First-principles data

At the r2SCAN+rVV10 level, a slab model of the tetragonal HfO2 (001) surface (P42/nmc, free-standing, 8 cation layers) (each surface loses 2 O per 25 Å² cell and gains 2 F per O lost, hkl referred to a 3.6 × 3.6 × 5.2 Å cell) (remark: not checked against measurements; the film left that phase as it relaxed, and what it became depends on the search) shows a mean d(M–F_2c) at the surface of 2.12 angstrom and a mean Bader charge of 2-coordinate fluorine at the surface of -0.73 e.